Calculated properties

DFT (r2SCAN) gives YHfAg4 in #65 an E_f of -0.14 eV/atom.